pristine ($\bar{1}$11) facet of m-ZrO$_{2}$, Cl atom (bonded to 2 Zr of the surface) of reacted SiH3Cl (split into SiH3 (on O) and Cl (on Zr)), coverage = 0.75/nm2 | PBEsol ΔSCF on r2SCAN+rVV10 geometries (remark: its lab check passed, but had no case like this; other products may be lower) | Cl 2p3/2 BE (vs. E$_{vac}$ of the adsorbate-free surface, one-point calibration to experiment) 203.30 eV